{"compound": "AlB2-type HfB2", "space_group": "P6/mmm", "system": "(11-20) surface, 9.4 Å film", "method": "vdW-DF", "vacuum work function [eV]": 4.2, "observed": "HfB2 (P6/mmm): work function 3.54 eV (extrapolated to 0 K from linear high-temperature dependence)"}
{"compound": "ZrHf", "space_group": "R-3m", "system": "(10-10) slab, thickness t = 4.5 Å", "method": "PBEsol", "vacuum work function [eV]": 3.9}
{"compound": "BiSnSbS4", "system": "neutral vacant Sb site in a sheet, supercell of 28 atoms", "method": "PBEsol", "remark": "doubtful", "vacuum work function [eV]": 5.5}
{"compound": "Sn2GeSi", "space_group": "Cm", "system": "(0 1 0) slab, thickness t = 8.2 Å", "method": "PBEsol", "vacuum work function [eV]": 4.4}
{"compound": "FeTi", "space_group": "Pm-3m", "system": "(1 1 0) slab, thickness t = 6.2 Å", "method": "r2SCAN", "remark": "doubtful", "vacuum work function [eV]": 4.6}
{"compound": "PbGeO4", "system": "(010)-oriented slab, ~10 Å thick ({110} of the parent tetragonal lattice), outermost O replaced by Se", "method": "PBE", "vacuum work function [eV]": 5.9}
{"compound": "Co2C", "space_group": "Pnnm", "system": "(100) surface, 10.8 Å film", "method": "WC", "vacuum work function [eV]": 4.4}
{"compound": "ZrTiSi2", "system": "(100) film, about 8 Å thick (on the ordered crystal's own axes), with V for the outermost Ti", "method": "PBE", "vacuum work function [eV]": 3.9}
{"compound": "Al2Cu", "space_group": "Cmmm", "system": "(0 1 0) slab, thickness t = 17.4 Å", "method": "PW91", "vacuum work function [eV]": 4.5}
{"compound": "FeRh", "system": "(110) film, about 8 Å thick", "method": "r2SCAN", "vacuum work function [eV]": 4.8}
{"compound": "In8CuAu", "space_group": "C222", "system": "(0 1 0) slab, thickness t = 11.9 Å", "method": "PBEsol", "vacuum work function [eV]": 4.1}
{"compound": "WC-type MoP", "system": "(11-20) slab, thickness t = 6.4 Å", "method": "PBEsol", "vacuum work function [eV]": 4.6}
{"compound": "NbP", "space_group": "P-6m2", "system": "(11-20) slab, thickness t = 9.9 Å", "method": "PBEsol", "vacuum work function [eV]": 4.1}
{"compound": "RuAs4", "space_group": "P21/c", "system": "(0 1 0) slab, thickness t = 5.1 Å", "method": "r2SCAN+rVV10", "vacuum work function [eV]": 4.7}
{"compound": "rock-salt PbSe", "space_group": "Fm-3m", "system": "(1 1 0) slab, thickness t = 6.6 Å", "method": "r2SCAN", "vacuum work function [eV]": 4.4}
{"compound": "rock-salt ScN", "space_group": "Fm-3m", "system": "(001) surface, 6.8 Å film", "method": "LDA", "vacuum work function [eV]": 3.8}
{"compound": "W3Ge2Si4", "space_group": "C2/m", "system": "(010) surface, 6.9 Å film", "method": "r2SCAN", "vacuum work function [eV]": 4.3}
{"compound": "rock-salt VC", "space_group": "Fm-3m", "system": "(001) surface, 18.5 Å film", "method": "revPBE", "vacuum work function [eV]": 4.1, "observed": "VC (Fm-3m): work function 3.85 eV (298 K)"}
{"compound": "NiCu6", "system": "(001) film, about 8 Å thick ({311} on the underlying cubic axes), with Au for the outermost Cu", "method": "PBEsol", "vacuum work function [eV]": 5.1}
{"compound": "orthorhombic NiGe", "system": "(1 0 0) slab, thickness t = 10.6 Å", "method": "WC", "vacuum work function [eV]": 4.6}
{"compound": "NbTiN2", "space_group": "P-6m2", "system": "(11-20) slab, thickness t = 8.9 Å", "method": "PW91", "vacuum work function [eV]": 3.4}
{"compound": "NiS", "system": "(001)-oriented slab, thickness ~14 Å, Se replacing the outermost S atoms", "method": "r2SCAN", "vacuum work function [eV]": 4.7}
{"compound": "BiPdSb", "space_group": "P-1", "system": "(0 0 1) slab, thickness t = 6.3 Å", "method": "AM05", "vacuum work function [eV]": 3.8}
{"compound": "GaTi2", "space_group": "P63/mmc", "system": "(10-10) slab, thickness t = 15.5 Å", "method": "vdW-DF-C09", "vacuum work function [eV]": 3.7}
{"compound": "Mg3Cd", "space_group": "P63/mmc", "system": "(0001) surface, 10.2 Å film", "method": "WC", "vacuum work function [eV]": 3.9}
{"compound": "Au3In", "space_group": "Pmmn", "system": "(100) surface, 7.1 Å film", "method": "PBE", "vacuum work function [eV]": 4.9}
{"compound": "ThCr2Si2-type SrCo2P2", "space_group": "I4/mmm", "system": "(101) surface, 3.5 Å film", "method": "PBEsol", "vacuum work function [eV]": 4.6}
{"compound": "Rb2SbCl6", "space_group": "Fm-3m", "system": "(1 1 1) slab, thickness t = 17.5 Å", "method": "optB88-vdW", "vacuum work function [eV]": 5.5}
{"compound": "lautite (CuAsS)", "system": "(0 1 0) slab, thickness t = 7.5 Å", "method": "r2SCAN", "vacuum work function [eV]": 5.2}
{"compound": "RuS2", "space_group": "Pnnm", "system": "(1 0 0) slab, thickness t = 11.3 Å", "method": "LDA", "vacuum work function [eV]": 5.2}
{"compound": "Au3La", "system": "(0001)-oriented slab, thickness ~7 Å, Li replacing the outermost La atoms", "method": "PBEsol", "vacuum work function [eV]": 4.6}
{"compound": "YCl", "system": "S substituting for Cl in a sheet, 5.56% S doping", "method": "PBEsol", "remark": "doubtful", "vacuum work function [eV]": 4.5}